## orthorhombic Rh5NiSc6 [Immm]
r²SCAN results
remark: metallic, and in good metals electrons carry most of the heat
bulk over shear modulus: 2.96
longitudinal sound speed: 5.42 km/s
transverse sound speed: 2.62 km/s
mean sound speed: 2.94 km/s
Debye temperature: 344 K
minimum lattice thermal conductivity: 0.92 W/(m K)

## ScTi2Zn3 [P4/mmm]
r²SCAN results
remark: metallic, and in good metals electrons carry most of the heat
bulk over shear modulus: 1.94
longitudinal sound speed: 5.54 km/s
transverse sound speed: 3.06 km/s
mean sound speed: 3.41 km/s
Debye temperature: 400 K
minimum lattice thermal conductivity: 1.0 W/(m K)